DFT results

orthorhombic Sm₂SiO₄Te (space group Pbcm) by r²SCAN → constant-volume specific heat capacity at 298 K 0.294 J/g·K